[optB88-vdW//rev-vdW-DF2] the reaction Ir(acac)(CO)2* → Ir(CH3C(O)CC(CH3)O)(CO)2* + H* on Ir(111) precovered with 7.4 O per nm², 1.61 nm² cell, acac: acetylacetonate (remark: the same calculation in rev-vdW-DF2 missed its lab check on clean surfaces' barriers): ETS − EIS, with the adsorbed reactant as initial state = 1.43 eV, apparent activation energy relative to the gas-phase reactant = -0.03 eV, change in apparent activation energy relative to the clean surface, both measured from the gas phase = 1.75 eV
[optB88-vdW//rev-vdW-DF2] elementary step CH2CCHC* + * → CHCCHC* + H* on Ru(10-11) (remark: the same calculation in rev-vdW-DF2 missed its lab check): ETS − EIS, with the adsorbed reactant as initial state = 0.43 eV
[optB88-vdW//rev-vdW-DF2] the reaction CHCCHCHCCH* → CHCCHCHCC* + H* on Mo(111) (remark: the same calculation in rev-vdW-DF2 missed its lab check): ETS − EIS, with the adsorbed reactant as initial state = 0.59 eV, apparent activation energy relative to the gas-phase reactant = -6.22 eV
[RPBE//rev-vdW-DF2] CH2C(O)CHC(CH2)O(ads) → CH2C(O)CHC(CH)O(ads) + H(ads) on Rh(111) at a N precoverage of 4.0 nm⁻², periodic surface cell of 1.01 square nanometres: ETS − EIS, with the adsorbed reactant as initial state = 1.12 eV, reverse barrier height, Eb,rev, from products at infinite separation on the surface = 0.36 eV, change in apparent activation energy relative to the clean surface, both measured from the gas phase = 0.50 eV
[rev-vdW-DF2] breakdown of CHC already adsorbed on Al/Ni-terminated NiAl(110) into CH* and adsorbed C (remark: this method missed its lab check; the saddle has no imaginary mode on a rigid slab): ETS − EIS, with the adsorbed reactant as initial state = 1.48 eV
[r²SCAN+rVV10//rev-vdW-DF2] the reaction SiCl3CH3* → SiCl2CH3* + Cl* on Si-terminated Mo3Si(110) (remark: the same calculation in rev-vdW-DF2 missed its lab check): ETS − EIS, with the adsorbed reactant as initial state = 0.42 eV, apparent activation energy relative to the gas-phase reactant = -0.09 eV
[r²SCAN+rVV10//rev-vdW-DF2] elementary step CHC(O)CF2O* + * → CHC(CF2)O* + O* on Cu(111) (remark: the same calculation in rev-vdW-DF2 missed its lab check): ETS − EIS, with the adsorbed reactant as initial state = 1.71 eV
[optB88-vdW//rev-vdW-DF2] *CHNH2 → *NH2 + *CH on β-Mo2N(001) (Mo/N-terminated) (remark: the same calculation in rev-vdW-DF2 missed its lab check): ETS − EIS, with the adsorbed reactant as initial state = 0.53 eV